## NbReGe2Si2 [#8], (001) in-plane biaxial strain of -1%
MACE-MPA-0 (machine-learned potential) results
E(ε) − E(0): 3.051 meV/atom
average in-plane stress (tensile positive): -3.466 GPa

## gallium(II) selenide (GaSe), atomically thin sheet, uniaxial strain εxx = +1.5%, x ∥ shortest lattice vector
GLLB-SC results
remark: doubtful
hole eff. mass (directional harmonic avg.): 2.667 m0

## ordered PbZr0.5Hf0.5O3 [#123]
PBEsol results
average volume per atom: 14.1 A^3/atom

## rock-salt lanthanum phosphide [#225], (001) in-plane biaxial strain of +3%
PBEsol results
remark: doubtful
mean density of states in a window of roughly ±0.2 eV centred on EF: 0.101 states/eV per atom

## ordered Si0.125Ge0.875 [#215]
HSE06 results
theoretical direct band gap: 0.853 eV

## Pb3Si5 [#25]
r2SCAN results
theoretical band-gap energy: 0.00 eV

## cadmium(II) iodide (CdI2), atomically thin sheet
PBEsol+D3(BJ)+SOC results
ionization potential (IP): 5.89 eV

## InCuGa2O4 [P-6m2]
MACE-MPA-0 (machine-learned potential) results
G_Hill: 55.44 GPa
aggregate Young's modulus Y (VRH): 145.1 GPa
C11: 217.1 GPa
C12: 87.69 GPa
C13: 53.88 GPa
C33: 319.2 GPa

## PbBi2SnO6 [#155], pressurized to 2.5 GPa
PBE0@PBE results
theoretical band-gap energy: 2.26 eV

## Sr6Cr5PtO18 [#156]
PBE+U results
maximum local spin moment: 2.830 Bohr magnetons

## ordered In0.75Ga0.25Te0.5Se0.5 [#156], (0001) in-plane biaxial strain of +0.8%
PET-OMAD-S+D3(BJ) (machine-learned potential) results
E(ε) − E(0): 0.911 meV/atom
average in-plane stress (tensile positive): 0.586 GPa

## ordered W0.5Mo0.5C [#25], -0.8% [010] uniaxial strain
PBE results
average volume per atom: 10.4 A^3/atom